Relaxed structures from a DFT study of these cases:
- an As vacancy with added 2 H near the interface of Al2O3 on As-terminated GaAs(001)
- an As vacancy near the interface of Al2O3 on As-terminated GaAs(001)

They can include metastable forms and reference structures, such as a clean host or a free molecule. Learned potentials proposed many of the starting structures, and made any amorphous part.

A periodic cell (Al56As55Ga48H6O78, charge +1), relaxed in HSE06:
243
Lattice="11.3358 0 0 0 11.3358 0 -0.0883 -0.3394 31.3893" pbc="T T T"
As 9.631 3.476 0.032
As 1.114 6.511 0.25
As 3.634 3.516 0.269
As 7.577 7.351 0.287
As 0.874 0.406 0.377
H 0.054 5.461 0.535
As 10.35 10.04 0.552
As 4.877 10.166 0.746
As 6.577 0.591 0.913
Ga 8.608 5.313 1.366
Ga 11.188 2.545 1.6
Ga 5.407 2.695 1.733
Ga 2.728 5.29 1.671
Ga 0.061 8.086 1.779
Ga 5.93 8.193 1.863
Ga 2.776 11.038 1.872
Ga 8.599 10.958 2.068
As 7.103 3.998 2.97
As 4.264 6.757 3.022
As 1.342 3.872 3.135
As 9.868 6.701 3.096
As 1.465 9.498 3.226
As 4.152 1.186 3.262
As 9.967 1.185 3.272
As 7.17 9.557 3.439
Ga 8.44 2.602 4.542
Ga 5.68 5.347 4.462
Ga 11.299 5.321 4.531
Ga 2.903 8.095 4.588
Ga 0.034 10.994 4.599
Ga 5.633 11.064 4.634
Ga 2.743 2.568 4.656
Ga 8.587 8.066 4.691
As 1.406 1.077 6.049
As 7.083 1.148 5.995
As 4.26 3.976 5.969
As 9.882 3.954 6.002
As 1.428 6.71 5.971
As 7.061 6.702 6.011
As 4.246 9.587 6.01
As 9.973 9.575 6.029
Ga 11.3 2.509 7.402
Ga 5.657 2.552 7.396
Ga 2.846 5.348 7.417
Ga 8.483 5.333 7.444
Ga 0.064 8.159 7.405
Ga 5.689 8.183 7.398
Ga 2.841 11.005 7.443
Ga 8.516 11.027 7.384
As 4.27 1.118 8.826
As 9.915 1.095 8.84
As 1.411 3.916 8.814
As 4.268 6.783 8.823
As 9.933 6.777 8.809
As 7.103 9.61 8.811
As 7.073 3.918 8.86
As 1.437 9.574 8.855
Ga 2.83 2.513 10.237
Ga -0.012 5.34 10.208
Ga 5.675 5.373 10.237
Ga 8.537 8.205 10.221
Ga -0.002 10.993 10.236
Ga 5.707 11.048 10.226
Ga 8.502 2.507 10.258
Ga 2.882 8.19 10.257
As 1.423 1.067 11.637
As 4.25 3.968 11.645
As 1.433 6.74 11.613
As 7.129 6.779 11.646
As 7.14 1.07 11.703
As 9.882 3.977 11.66
As 4.29 9.649 11.652
As 9.903 9.611 11.691
Ga 11.276 2.477 12.963
Ga 5.714 2.563 12.997
Ga 0.025 8.151 12.993
Ga 5.773 8.264 13.002
Ga 2.795 5.34 13.075
Ga 8.496 5.399 13.141
Ga 2.872 11.043 13.092
Ga 8.534 11.008 13.208
As 4.326 1.2 14.43
As 1.391 3.787 14.4
As 4.281 6.909 14.38
As 1.411 9.552 14.42
As 9.982 1.156 14.538
As 10.041 6.763 14.526
As 7.09 3.915 14.566
As 7.088 9.533 14.634
Ga 5.224 5.073 15.588
Ga 2.838 2.482 15.914
Ga -0.045 5.085 15.861
Ga 2.867 8.257 15.884
Ga 8.904 8.405 15.94
Ga 0.186 11.065 15.886
Ga 5.703 11.157 15.901
Ga 8.5 2.465 16.059
As 1.983 6.128 16.943
H 8.567 7.172 17.227
As 3.739 10.247 17.158
As 9.646 10.305 17.183
As 1.944 0.653 17.358
As 3.739 4.402 17.354
As 7.039 1.079 17.53
As 9.969 3.809 17.49
H 5.94 2.161 17.668
Al 8.885 5.822 18.163
H 1.601 6.399 18.376
H 7.183 6.028 18.631
Al 10.005 9.826 19.473
Al 4.184 10.264 19.559
O 9.573 6.118 19.745
O 10.912 8.295 19.956
O 5.283 0.314 20.093
O 8.338 10.1 20.116
O 2.479 10.384 20.148
O 4.942 8.855 20.163
Al 7.211 0.117 20.34
O 2.661 1.984 20.324
Al 7.031 6.197 20.293
O 2.29 7.463 20.272
Al 1.212 9.057 20.416
Al 1.414 0.576 20.479
O 5.4 3.196 20.501
O 0.004 10.645 20.46
Al 4.373 1.75 20.644
O 8.171 1.658 20.553
O 0.191 1.971 20.598
O 0.304 4.679 20.634
O 5.239 6.105 20.576
Al 4.087 7.504 20.699
O 2.799 4.653 20.82
O 7.804 4.654 20.766
Al 1.554 5.92 20.855
O 7.825 7.609 20.931
Al 7.137 3.072 20.985
Al 1.457 3.277 20.974
Al 9.812 4.792 20.979
Al 9.667 7.458 21.039
Al 4.513 4.613 21.245
Al 9.923 1.662 21.294
Al 7.824 9.197 21.844
O 9.607 3.269 22.048
O 9.601 8.955 22.142
O 7.194 10.908 22.137
O 9.844 6.079 22.231
O 1.058 9.042 22.179
O 1.685 0.609 22.333
O 4.344 1.6 22.406
Al 10.939 10.166 22.401
O 10.098 0.427 22.51
O 3.803 7.609 22.453
O 1.342 6.366 22.562
O 6.948 2.766 22.719
O 1.42 3.441 22.907
O 4.791 4.435 22.929
Al 2.119 7.92 23.013
O 3.967 10.137 23.039
Al 3.309 0.321 23.073
O 6.664 8.521 23.173
Al 4.917 8.77 23.251
Al 5.393 2.464 23.55
Al 8.535 3.029 23.466
Al 1.305 1.805 23.624
Al 7.514 0.196 23.782
Al 1.297 5.058 23.753
Al 9.545 5.918 23.952
O 11.213 10.355 24.198
O 8.623 1.526 24.294
O 5.987 0.841 24.414
O 8.477 4.5 24.368
O 2.697 1.112 24.535
O 8.739 7.38 24.453
Al 10.034 0.399 24.602
Al 4.585 4.995 24.642
O 2.755 5.547 24.638
O 8.662 10.396 24.587
O -0.068 1.81 24.664
O 11.094 5.35 24.701
O 2.051 8.459 24.681
Al 6.715 7.648 24.827
O 4.928 8.227 24.939
O 4.931 3.255 25.013
O 6.27 5.907 25.026
Al 9.101 8.863 25.353
Al 0.772 9.503 25.396
Al 3.482 8.967 25.8
Al 7.484 4.878 25.85
O 4.219 10.56 26.003
Al 5.592 0.304 26.06
Al 2.833 0.517 26.226
O 7.559 8.494 26.267
O 10.718 8.732 26.285
Al 2.742 5.997 26.416
O 1.876 10.331 26.413
O 10.291 0.496 26.54
Al -0.03 1.967 26.451
O 4.163 5.008 26.52
Al 10.821 5.108 26.542
O 8.977 5.601 26.606
Al 4.731 3.35 26.777
O 4.45 1.475 26.878
O 1.701 1.857 26.851
O 6.983 0.011 26.967
O 10.601 3.451 27.013
O 6.558 3.817 26.981
O 1.148 5.581 26.988
O 3.173 7.657 26.972
Al 7.704 8.393 27.993
Al 11.114 8.669 28.106
Al 10.323 0.287 28.309
O 3.769 3.135 28.445
Al 8.823 5.647 28.385
O 7.415 6.727 28.486
Al 1.723 2.342 28.594
O 10.548 5.515 28.63
O 9.402 8.587 28.616
Al 6.943 0.114 28.679
O 11.203 1.748 28.735
O 1.042 7.609 28.681
O 0.189 10.317 28.684
Al 4.446 1.378 28.775
Al 6.814 3.561 28.753
Al 2.96 7.697 28.763
O 8.476 4.024 28.898
Al 1.05 5.727 28.91
O 5.144 -0.251 29.03
O 6.238 1.918 29.006
O 8.799 -0.014 29.146
O 2.661 0.874 29.09
Al 10.543 3.523 29.059
O 2.914 5.886 29.078
O 1.059 3.881 29.159
O 7.104 9.511 29.238
O 4.837 7.777 29.306
O 5.668 4.854 29.42
O 2.943 9.413 29.391
Al 3.911 4.484 29.64
Al 1.75 10.726 29.561
Al 6.111 6.567 29.744
Al 4.757 9.529 29.751
Al 8.793 9.688 29.974
H 6.868 0.423 30.849

A periodic cell (Al56As55Ga48H6O78, net moment 1 μB), relaxed in HSE06:
243
Lattice="11.3358 0 0 0 11.3358 0 -0.0883 -0.3394 31.3893" pbc="T T T"
As 9.636 3.478 0.032
As 1.121 6.513 0.248
As 3.641 3.522 0.263
As 7.574 7.344 0.287
As 0.875 0.4 0.376
H 0.06 5.46 0.525
As 10.347 10.034 0.548
As 4.878 10.161 0.743
As 6.579 0.586 0.912
Ga 8.605 5.307 1.374
Ga 11.186 2.542 1.607
Ga 5.406 2.69 1.738
Ga 2.729 5.285 1.676
Ga 0.061 8.078 1.785
Ga 5.928 8.185 1.867
Ga 2.776 11.03 1.876
Ga 8.599 10.951 2.072
As 7.104 3.988 2.978
As 4.264 6.75 3.031
As 1.345 3.865 3.141
As 9.869 6.693 3.102
As 1.466 9.49 3.232
As 4.153 1.178 3.266
As 9.968 1.177 3.278
As 7.171 9.548 3.443
Ga 5.682 5.337 4.476
Ga 11.301 5.312 4.545
Ga 8.441 2.591 4.558
Ga 2.902 8.087 4.602
Ga 0.036 10.985 4.613
Ga 5.634 11.054 4.647
Ga 2.745 2.558 4.669
Ga 8.585 8.056 4.704
As 7.085 1.136 6.009
As 9.885 3.943 6.015
As 4.264 3.964 5.982
As 1.429 6.699 5.985
As 7.064 6.689 6.024
As 4.248 9.575 6.022
As 9.975 9.564 6.039
As 1.409 1.067 6.061
Ga 5.66 2.54 7.42
Ga 11.304 2.498 7.424
Ga 2.85 5.337 7.439
Ga 0.061 8.147 7.428
Ga 5.688 8.166 7.419
Ga 8.518 11.011 7.407
Ga 8.486 5.32 7.469
Ga 2.845 10.994 7.465
As 4.276 1.102 8.846
As 1.417 3.903 8.831
As 4.27 6.769 8.847
As 9.935 6.763 8.832
As 7.107 9.587 8.827
As 9.917 1.081 8.857
As 7.076 3.906 8.882
As 1.44 9.561 8.871
Ga 0.002 5.331 10.24
Ga 2.841 2.506 10.267
Ga 8.504 2.489 10.287
Ga 5.678 5.36 10.276
Ga 2.877 8.174 10.29
Ga 8.528 8.178 10.258
Ga 0.003 10.979 10.262
Ga 5.713 11.024 10.252
As 1.432 1.055 11.656
As 7.136 1.051 11.721
As 4.254 3.953 11.678
As 9.891 3.962 11.674
As 1.451 6.714 11.653
As 7.127 6.758 11.691
As 4.293 9.629 11.675
As 9.906 9.592 11.707
Ga 11.292 2.473 12.989
Ga 5.728 2.559 13.04
Ga 0.026 8.129 13.016
Ga 5.729 8.218 13.058
Ga 2.883 11.033 13.122
Ga 2.839 5.335 13.152
Ga 8.484 5.338 13.187
Ga 8.536 10.994 13.225
As 1.402 3.774 14.435
As 1.42 9.532 14.433
As 9.997 1.14 14.55
As 4.324 1.198 14.464
As 10.036 6.736 14.541
As 4.336 6.826 14.476
As 7.054 3.903 14.598
As 7.082 9.52 14.639
Ga -0.036 5.078 15.897
Ga 2.884 8.218 15.875
Ga 8.881 8.376 15.941
Ga 0.204 11.053 15.895
Ga 5.699 11.138 15.92
Ga 2.881 2.524 15.975
Ga 8.497 2.478 16.028
Ga 5.591 5.361 16.018
As 1.982 6.111 16.981
H 8.517 7.219 17.247
As 3.733 10.216 17.165
As 9.656 10.282 17.164
As 1.951 0.641 17.375
As 3.737 4.402 17.411
As 7.064 1.056 17.534
As 9.922 3.822 17.509
H 5.962 2.132 17.703
Al 8.802 5.836 18.134
H 1.525 6.404 18.392
H 7.136 6.076 18.643
Al 10.017 9.824 19.447
Al 4.192 10.263 19.553
O 9.535 6.139 19.716
O 10.924 8.296 19.957
O 5.28 0.321 20.076
O 8.354 10.101 20.104
O 4.957 8.876 20.206
O 2.492 10.39 20.158
Al 7.222 0.129 20.275
O 2.662 2.001 20.312
Al 7.034 6.213 20.293
O 2.303 7.484 20.273
Al 1.418 0.588 20.429
Al 1.222 9.068 20.409
O 0.008 10.65 20.445
O 8.18 1.669 20.536
O 5.402 3.2 20.489
Al 4.373 1.756 20.618
O 0.192 1.983 20.573
O 0.299 4.696 20.607
O 5.241 6.116 20.588
Al 4.095 7.512 20.702
O 2.791 4.668 20.826
O 7.798 4.662 20.763
Al 1.55 5.938 20.824
Al 1.455 3.292 20.943
Al 9.803 4.804 20.933
O 7.819 7.622 20.947
Al 7.138 3.076 20.963
Al 9.662 7.468 21.021
Al 4.509 4.616 21.221
Al 9.926 1.675 21.269
Al 7.829 9.221 21.826
O 9.611 3.282 22.027
O 9.605 8.967 22.136
O 7.196 10.928 22.106
O 9.845 6.083 22.204
O 1.063 9.057 22.173
O 1.679 0.619 22.306
O 4.343 1.599 22.386
Al 10.944 10.18 22.376
O 10.103 0.444 22.496
O 1.336 6.378 22.539
O 3.807 7.613 22.457
O 6.948 2.77 22.7
O 1.411 3.45 22.885
O 4.787 4.421 22.913
Al 3.297 0.329 23.047
Al 2.119 7.928 22.996
O 3.943 10.139 23.072
O 6.667 8.55 23.175
Al 4.918 8.783 23.241
Al 8.536 3.04 23.438
Al 5.385 2.482 23.521
Al 1.297 1.813 23.592
Al 7.509 0.213 23.749
Al 1.294 5.066 23.721
Al 9.546 5.926 23.92
O 11.209 10.365 24.181
O 8.622 1.54 24.275
O 5.986 0.851 24.398
O 8.478 4.509 24.351
O 8.742 7.383 24.441
O 2.689 1.123 24.514
Al 10.03 0.411 24.569
O -0.068 1.82 24.643
Al 4.581 4.997 24.621
O 2.75 5.547 24.617
O 8.657 10.412 24.569
O 11.092 5.356 24.68
O 2.043 8.451 24.672
Al 6.711 7.66 24.814
O 4.928 8.234 24.932
O 4.936 3.261 25
O 6.268 5.915 25.009
Al 9.1 8.876 25.327
Al 0.769 9.507 25.373
Al 7.486 4.886 25.83
Al 3.477 8.977 25.781
Al 5.593 0.313 26.04
O 4.219 10.569 26
Al 2.832 0.523 26.202
O 7.564 8.501 26.254
O 10.716 8.744 26.268
Al -0.029 1.975 26.424
Al 2.736 6.007 26.391
O 1.876 10.335 26.389
O 10.291 0.51 26.528
O 4.155 5.015 26.503
Al 10.821 5.111 26.515
O 8.98 5.601 26.597
O 1.697 1.856 26.842
Al 4.731 3.359 26.762
O 4.45 1.484 26.864
O 6.978 0.019 26.959
O 10.609 3.457 27
O 6.558 3.829 26.969
O 1.143 5.592 26.973
O 3.171 7.664 26.958
Al 7.712 8.401 27.98
Al 11.117 8.681 28.087
Al 10.324 0.301 28.294
O 3.774 3.143 28.434
Al 8.825 5.648 28.375
O 7.422 6.736 28.479
Al 1.714 2.343 28.584
O 10.547 5.516 28.633
O 9.408 8.599 28.604
Al 6.941 0.12 28.67
O 11.202 1.757 28.74
Al 6.812 3.568 28.74
O 1.04 7.617 28.668
Al 2.961 7.703 28.748
O 0.192 10.329 28.67
Al 4.445 1.385 28.76
O 8.476 4.027 28.89
Al 1.049 5.734 28.896
O 5.144 -0.244 29.028
O 6.239 1.925 28.994
O 8.801 -0.003 29.134
O 2.66 0.882 29.083
Al 10.547 3.532 29.058
O 1.064 3.888 29.147
O 2.913 5.894 29.069
O 7.111 9.518 29.226
O 4.839 7.785 29.295
O 5.668 4.863 29.406
O 2.941 9.418 29.38
Al 3.911 4.491 29.629
Al 1.749 10.733 29.556
Al 6.114 6.575 29.736
Al 4.752 9.536 29.746
Al 8.799 9.7 29.961
H 6.872 0.415 30.848

A periodic cell (Al56As55Ga48H6O78, charge -1), relaxed in HSE06:
243
Lattice="11.3358 0 0 0 11.3358 0 -0.0883 -0.3394 31.3893" pbc="T T T"
As 9.641 3.475 0.031
As 3.647 3.529 0.256
As 1.126 6.514 0.252
As 7.567 7.327 0.295
As 0.876 0.391 0.38
H 0.061 5.46 0.506
As 10.344 10.026 0.545
As 4.876 10.147 0.744
As 6.574 0.575 0.92
Ga 8.599 5.288 1.383
Ga 11.181 2.528 1.614
Ga 5.399 2.681 1.744
Ga 2.722 5.274 1.685
Ga 0.056 8.063 1.795
Ga 5.922 8.167 1.874
Ga 2.773 11.014 1.883
Ga 8.595 10.934 2.079
As 7.101 3.968 2.99
As 4.26 6.731 3.044
As 1.341 3.846 3.149
As 9.864 6.674 3.111
As 1.462 9.473 3.24
As 4.15 1.161 3.272
As 9.964 1.158 3.286
As 7.167 9.528 3.451
Ga 5.678 5.315 4.494
Ga 8.435 2.567 4.575
Ga 11.295 5.289 4.561
Ga 2.895 8.065 4.618
Ga 0.03 10.964 4.628
Ga 2.74 2.536 4.684
Ga 8.579 8.032 4.719
Ga 5.629 11.032 4.663
As 7.082 1.109 6.027
As 4.262 3.937 5.996
As 9.88 3.916 6.031
As 1.426 6.673 6.001
As 7.063 6.66 6.041
As 4.245 9.548 6.038
As 1.407 1.04 6.076
As 9.973 9.536 6.054
Ga 5.656 2.511 7.446
Ga 11.297 2.466 7.447
Ga 5.685 8.136 7.443
Ga 8.514 10.978 7.432
Ga 2.847 5.306 7.461
Ga 8.481 5.286 7.498
Ga 0.056 8.116 7.454
Ga 2.838 10.961 7.49
As 1.413 3.869 8.846
As 7.106 9.551 8.85
As 9.916 1.043 8.879
As 4.274 1.066 8.865
As 7.074 3.867 8.912
As 4.272 6.731 8.868
As 9.928 6.732 8.855
As 1.438 9.523 8.898
Ga 8.5 2.438 10.33
Ga 2.833 2.464 10.289
Ga -0.006 5.291 10.264
Ga 5.68 5.327 10.315
Ga 2.88 8.131 10.323
Ga 8.522 8.141 10.301
Ga -0.008 10.934 10.299
Ga 5.712 10.988 10.282
As 1.428 1.012 11.68
As 4.248 3.904 11.696
As 9.886 3.924 11.697
As 1.443 6.673 11.671
As 7.127 6.719 11.732
As 4.303 9.585 11.7
As 7.148 0.98 11.763
As 9.901 9.551 11.752
Ga 11.279 2.426 13.016
Ga 5.728 2.495 13.049
Ga 0.005 8.061 13.062
Ga 5.758 8.209 13.121
Ga 2.882 10.981 13.146
Ga 2.811 5.279 13.166
Ga 8.508 5.31 13.243
Ga 8.52 10.902 13.332
As 4.298 6.788 14.449
As 4.338 1.131 14.481
As 1.389 3.717 14.467
As 1.414 9.486 14.451
As 9.986 1.111 14.59
As 7.043 3.838 14.589
As 10.017 6.725 14.603
As 7.145 9.38 14.773
Ga 11.262 5.027 15.918
Ga 5.568 5.313 15.926
Ga 2.872 8.164 15.897
Ga 0.185 10.999 15.918
Ga 5.722 11.046 15.923
Ga 2.9 2.473 15.982
Ga 8.505 2.478 16.086
Ga 8.797 8.047 16.366
H 6.633 6.181 16.711
As 1.994 6.039 16.988
As 9.644 10.207 17.142
As 3.73 10.176 17.177
As 1.945 0.608 17.379
As 3.789 4.35 17.381
As 7.059 1.007 17.543
As 9.808 3.922 17.577
H 5.946 2.071 17.719
Al 8.771 6.114 18.017
H 1.576 6.313 18.419
H 7.112 6.222 18.65
Al 10.037 9.856 19.419
Al 4.205 10.286 19.557
O 9.491 6.216 19.688
O 10.95 8.329 19.971
O 5.277 0.352 20.066
O 8.379 10.127 20.111
Al 7.237 0.157 20.223
O 2.511 10.426 20.17
O 2.666 2.042 20.296
Al 7.064 6.258 20.27
O 2.327 7.529 20.268
O 4.976 8.924 20.26
Al 1.427 0.624 20.398
Al 1.239 9.105 20.406
O 0.022 10.684 20.442
O 8.186 1.699 20.517
O 5.405 3.229 20.477
Al 4.376 1.787 20.599
O 0.2 2.017 20.553
O 0.302 4.74 20.568
O 5.253 6.15 20.591
Al 4.115 7.542 20.708
O 2.795 4.708 20.806
O 7.796 4.696 20.755
Al 1.552 5.981 20.787
Al 7.145 3.108 20.937
Al 1.453 3.334 20.909
Al 9.785 4.846 20.85
Al 9.661 7.508 21.007
O 7.814 7.662 20.982
Al 9.931 1.714 21.241
Al 4.516 4.65 21.2
Al 7.843 9.267 21.818
O 9.616 3.319 21.997
O 9.617 9.002 22.146
O 7.198 10.968 22.088
O 9.854 6.103 22.168
O 1.081 9.098 22.173
O 1.683 0.653 22.288
O 4.346 1.622 22.372
Al 10.955 10.218 22.352
O 10.114 0.487 22.483
O 1.343 6.413 22.513
O 3.818 7.638 22.465
O 6.95 2.8 22.68
O 1.412 3.484 22.859
O 4.78 4.44 22.898
Al 3.295 0.357 23.029
Al 2.127 7.957 22.983
O 3.925 10.162 23.116
O 6.676 8.606 23.193
Al 4.926 8.818 23.235
Al 8.542 3.076 23.404
Al 5.386 2.517 23.498
Al 1.301 1.848 23.564
Al 7.512 0.251 23.725
Al 1.294 5.097 23.684
Al 9.55 5.952 23.876
O 11.215 10.404 24.165
O 8.625 1.58 24.255
O 8.486 4.538 24.334
O 5.991 0.882 24.388
O 8.752 7.401 24.432
Al 10.035 0.448 24.531
O 2.689 1.158 24.499
O -0.061 1.857 24.623
Al 4.58 5.022 24.602
O 2.746 5.569 24.599
O 8.661 10.451 24.556
O 11.095 5.38 24.653
O 2.038 8.462 24.667
Al 6.711 7.689 24.807
O 4.928 8.255 24.93
O 4.944 3.289 24.987
O 6.271 5.941 25.001
Al 9.104 8.907 25.298
Al 0.77 9.535 25.349
Al 7.494 4.912 25.812
Al 3.477 9.004 25.764
Al 5.599 0.339 26.026
O 4.223 10.594 26.004
Al 2.836 0.547 26.181
O 7.576 8.527 26.244
O 10.719 8.775 26.251
Al -0.019 2.004 26.397
Al 2.729 6.036 26.366
O 1.88 10.359 26.367
O 10.299 0.547 26.515
O 4.146 5.039 26.489
Al 10.823 5.128 26.477
O 8.99 5.616 26.595
Al 4.734 3.387 26.746
O 1.702 1.876 26.834
O 4.456 1.512 26.854
O 3.169 7.688 26.946
O 6.977 0.042 26.954
O 10.625 3.482 26.992
O 6.562 3.859 26.958
O 1.135 5.623 26.961
Al 7.726 8.422 27.968
Al 11.126 8.709 28.065
Al 10.334 0.334 28.277
O 3.779 3.165 28.426
Al 8.834 5.662 28.372
O 7.435 6.759 28.477
Al 1.717 2.362 28.575
O 9.421 8.622 28.592
Al 6.946 0.142 28.663
Al 4.45 1.406 28.748
O 11.211 1.783 28.747
Al 6.814 3.59 28.727
O 10.55 5.528 28.659
O 1.042 7.64 28.659
Al 2.964 7.723 28.734
O 0.198 10.356 28.656
O 8.478 4.042 28.887
Al 1.05 5.756 28.884
O 5.15 -0.223 29.032
O 6.244 1.946 28.987
O 8.812 0.025 29.121
O 2.664 0.903 29.078
Al 10.559 3.557 29.059
O 1.077 3.911 29.14
O 2.914 5.918 29.066
O 7.128 9.54 29.218
O 4.847 7.806 29.283
O 5.668 4.884 29.393
O 2.944 9.438 29.371
Al 1.752 10.754 29.549
Al 3.911 4.51 29.622
Al 6.12 6.594 29.727
Al 4.752 9.554 29.742
Al 8.818 9.731 29.942
H 6.875 0.398 30.856

A periodic cell (Al56As55Ga48H6O78, net moment 1 μB), relaxed in HSE06:
243
Lattice="11.3358 0 0 0 11.3358 0 -0.0883 -0.3394 31.3893" pbc="T T T"
As 9.638 3.466 0.028
As 3.645 3.517 0.257
As 1.122 6.503 0.253
As 7.57 7.325 0.295
As 0.876 0.389 0.383
H 0.059 5.449 0.514
As 10.346 10.022 0.546
As 4.878 10.144 0.746
As 6.577 0.57 0.922
Ga 8.602 5.284 1.377
Ga 11.182 2.521 1.608
Ga 5.403 2.675 1.74
Ga 2.723 5.266 1.683
Ga 0.057 8.059 1.791
Ga 5.924 8.163 1.873
Ga 2.776 11.01 1.88
Ga 8.598 10.928 2.079
As 7.105 3.962 2.985
As 4.264 6.723 3.04
As 1.343 3.838 3.146
As 9.867 6.667 3.107
As 1.466 9.467 3.235
As 4.154 1.155 3.27
As 9.969 1.152 3.284
As 7.17 9.521 3.451
Ga 5.682 5.307 4.485
Ga 8.439 2.56 4.566
Ga 11.298 5.282 4.552
Ga 2.898 8.058 4.609
Ga 0.036 10.956 4.62
Ga 2.744 2.529 4.676
Ga 8.584 8.023 4.712
Ga 5.632 11.026 4.655
As 7.087 1.101 6.02
As 4.267 3.928 5.991
As 9.884 3.909 6.024
As 1.431 6.664 5.994
As 7.067 6.65 6.035
As 4.249 9.541 6.031
As 9.982 9.523 6.047
As 1.412 1.031 6.07
Ga 5.661 2.502 7.434
Ga 11.303 2.458 7.431
Ga 2.853 5.298 7.447
Ga 0.063 8.104 7.445
Ga 5.688 8.127 7.427
Ga 8.522 10.966 7.41
Ga 8.486 5.277 7.486
Ga 2.844 10.953 7.478
As 1.419 3.859 8.836
As 7.114 9.541 8.833
As 9.923 1.03 8.861
As 4.279 1.057 8.859
As 7.08 3.856 8.905
As 4.276 6.723 8.857
As 9.936 6.716 8.851
As 1.448 9.514 8.892
Ga 8.509 2.42 10.303
Ga 2.838 2.459 10.273
Ga 0.002 5.274 10.255
Ga 5.682 5.317 10.295
Ga 2.889 8.121 10.311
Ga 8.525 8.129 10.276
Ga 0 10.929 10.277
Ga 5.724 10.976 10.258
As 1.438 0.998 11.669
As 7.154 0.971 11.748
As 4.252 3.899 11.684
As 9.9 3.884 11.688
As 1.444 6.667 11.663
As 7.139 6.704 11.715
As 9.905 9.543 11.729
As 4.331 9.57 11.689
Ga -0.032 2.405 13.019
Ga 5.734 2.488 13.024
Ga -0.002 8.058 13.039
Ga 2.817 5.275 13.147
Ga 5.767 8.175 13.107
Ga 2.912 10.976 13.109
Ga 8.513 5.274 13.198
Ga 8.528 10.887 13.292
As 4.301 6.783 14.444
As 1.439 9.482 14.409
As 4.34 1.136 14.461
As 1.393 3.722 14.461
As 9.956 1.1 14.598
As 7.039 3.836 14.568
As 10.011 6.691 14.56
As 7.134 9.405 14.764
Ga 0.291 11.094 15.822
Ga 11.264 5.03 15.908
Ga 5.569 5.309 15.916
Ga 2.88 8.171 15.886
Ga 5.7 11.065 15.922
Ga 2.92 2.497 15.961
Ga 8.498 2.509 16.073
Ga 8.644 7.917 16.254
H 6.652 6.17 16.695
As 1.994 6.05 16.978
As 10.037 9.808 17.094
As 3.729 10.185 17.179
As 1.972 0.639 17.367
As 3.791 4.365 17.378
As 7.093 0.99 17.52
As 9.812 3.927 17.569
H 6.044 2.077 17.753
Al 8.753 6.097 18.037
H 1.585 6.331 18.409
H 7.103 6.228 18.657
Al 10.029 9.878 19.482
Al 4.198 10.301 19.565
O 9.493 6.225 19.689
O 10.938 8.347 19.971
O 5.282 0.369 20.065
O 8.373 10.165 20.064
O 4.965 8.928 20.242
O 2.499 10.443 20.167
Al 7.225 0.171 20.26
O 2.659 2.046 20.306
Al 7.041 6.272 20.282
O 2.31 7.535 20.271
Al 1.423 0.639 20.442
Al 1.237 9.113 20.415
O 0.016 10.705 20.442
O 8.171 1.715 20.52
O 5.398 3.244 20.483
Al 4.371 1.8 20.615
O 0.192 2.028 20.565
O 0.291 4.75 20.582
O 5.239 6.161 20.597
Al 4.101 7.556 20.713
O 2.787 4.715 20.815
O 7.789 4.715 20.757
Al 1.544 5.988 20.809
Al 1.445 3.345 20.93
Al 9.778 4.86 20.872
Al 7.137 3.127 20.954
Al 9.652 7.515 21.01
O 7.806 7.683 20.967
Al 4.506 4.661 21.217
Al 9.922 1.73 21.259
Al 7.824 9.259 21.848
O 9.601 3.333 22.007
O 9.606 9.025 22.123
O 7.204 10.966 22.09
O 9.84 6.122 22.178
O 1.067 9.108 22.177
O 1.675 0.663 22.309
O 4.341 1.635 22.381
Al 10.948 10.232 22.379
O 10.105 0.494 22.486
O 1.332 6.423 22.529
O 3.802 7.651 22.467
O 6.946 2.809 22.691
O 1.405 3.493 22.873
O 4.777 4.454 22.909
Al 3.295 0.37 23.048
Al 2.114 7.967 22.999
O 3.934 10.178 23.081
O 6.662 8.604 23.196
Al 4.91 8.824 23.25
Al 8.535 3.085 23.424
Al 5.384 2.523 23.514
Al 1.296 1.861 23.591
Al 7.511 0.255 23.738
Al 1.287 5.108 23.708
Al 9.543 5.965 23.895
O 11.207 10.412 24.18
O 8.621 1.584 24.264
O 8.475 4.551 24.343
O 5.987 0.886 24.39
O 8.747 7.421 24.431
O 2.688 1.168 24.513
Al 10.028 0.456 24.57
O -0.068 1.863 24.644
Al 4.574 5.03 24.618
O 2.743 5.583 24.61
O 8.655 10.452 24.561
O 11.086 5.393 24.667
O 2.032 8.483 24.675
Al 6.7 7.697 24.823
O 4.917 8.267 24.939
O 4.937 3.296 24.997
O 6.264 5.95 25.011
Al 9.096 8.913 25.321
Al 0.763 9.547 25.371
Al 7.486 4.921 25.826
Al 3.466 9.015 25.786
Al 5.596 0.346 26.034
O 4.219 10.604 25.998
Al 2.835 0.559 26.198
O 7.565 8.532 26.254
O 10.713 8.781 26.265
Al -0.026 2.01 26.427
Al 2.727 6.04 26.385
O 1.88 10.368 26.383
O 10.291 0.544 26.521
O 4.144 5.044 26.498
Al 10.815 5.141 26.499
O 8.979 5.631 26.6
O 1.701 1.89 26.838
Al 4.729 3.391 26.758
O 4.454 1.517 26.862
O 6.977 0.048 26.958
O 10.607 3.491 26.998
O 6.557 3.862 26.966
O 1.133 5.625 26.969
O 3.163 7.694 26.958
Al 7.713 8.423 27.98
Al 11.117 8.706 28.084
Al 10.327 0.328 28.287
O 3.765 3.167 28.432
Al 8.825 5.671 28.378
O 7.42 6.759 28.479
Al 1.725 2.373 28.58
O 10.545 5.539 28.648
O 9.409 8.62 28.601
Al 6.941 0.145 28.668
O 11.206 1.784 28.727
Al 6.811 3.593 28.737
O 1.038 7.641 28.672
Al 2.96 7.725 28.748
O 0.192 10.354 28.663
Al 4.446 1.409 28.76
O 8.475 4.049 28.892
Al 1.045 5.758 28.896
O 5.145 -0.221 29.032
O 6.238 1.949 28.993
O 8.805 0.022 29.128
O 2.66 0.903 29.077
Al 10.549 3.557 29.055
O 1.066 3.913 29.144
O 2.91 5.917 29.07
O 7.115 9.542 29.227
O 4.841 7.805 29.291
O 5.662 4.882 29.401
O 2.944 9.441 29.376
Al 3.906 4.511 29.632
Al 1.75 10.755 29.552
Al 6.112 6.592 29.734
Al 4.753 9.556 29.745
Al 8.806 9.729 29.953
H 6.877 0.395 30.858
